1. monoclinic Cu3TlSe2 (C2/m, #12), under biaxial strain of +3% in the (001) plane, other dimensions fixed: DFT-r2SCAN computed E_g 0.40 eV
2. orthorhombic CuO (Cmce, #64), uniaxial ε_[100] = +1%, ε_⊥ = 0: DFT-r2SCAN computed E_g 0.00 eV
3. tetragonal Ru2NiGe2 (P4/mbm, #127), external pressure of 5 GPa: DFT (LDA) computed E_g 0.00 eV
4. orthorhombic Ga2BaB2O7 (Cmcm, #63), under biaxial strain of -4.5% in the (001) plane, other dimensions fixed: DFT-HSE06 computed E_g 6.27 eV